Simulation summary

At the PBE level, Mo2W2Ge3Si5 in No. 38 shows an electronic density of states near the Fermi level (within about 0.4 eV) of 0.167 states/eV per atom.
According to PBE, the (111) surface of NiSi2 in Fm-3m (6.2 Å film) has a vacuum work function of 4.49 eV. In the lab, NiSi2 (Fm-3m) shows a work function of 5.03 eV.